DFT results

Al5InPSb5 [P3m1] by vdW-DF2 => formation energy -0.3 eV atom⁻¹
ZnHgSe2 [P21/m] by HSE => computed Eg (direct) 1.190 eV
PtIrBa2O6 [Fm-3m] by CHGNet 0.3.0 (machine-learned potential) => lowest q = 0 optical phonon frequency ν_opt (minus sign if imaginary) -193.5 cm⁻¹
AlCuSSe [I2_12_12_1], +1% biaxial strain in the (010) plane by HSE => cell volume per atom 20 Å3/atom
MnScLi2Se4 [P2/m] by GGA-PBEsol => N(E) within ~0.2 eV of EF 0.218 states/eV per atom, electron spin polarization in an energy window around EF 97.22 %, maximum atom-resolved spin moment 3.630 μ_B
Bi2SnCd [Pmmn] by optB88-vdW => N(E) within ~0.2 eV of EF 0.485 states/eV per atom
BiIn4Ag2SbS4 [C222] by PET-MAD-S 1.6+D3(BJ) (machine-learned potential) => formation energy -0.4 eV atom⁻¹
Ni2PtPdSi4 [P1], P1 order with 67% unlike pairs by GGA-PBEsol => computed band gap Eg 0.0 eV
Cr3V2 [I4/mmm], -3% biaxial strain in the (001) plane, other dimensions held by GGA-PBEsol => N(E) within ~0.2 eV of EF 0.594 states/eV per atom, E_strain 44.06 meV/atom, mean in-plane stress (negative in compression) -21.02 GPa
Ba2PBr [R-3m] by EV93 => computed band gap Eg 1.7 eV
AuScSr2O6 [Fm-3m], at 3 GPa by HSE06+BSE => lowest direct exciton binding energy 0.906 eV
ilmenite-type LiNbO3 [R-3], +0.75% uniaxial strain along [1-100] by r²SCAN (remark: doubtful) => average electron effective mass 2.60 m_0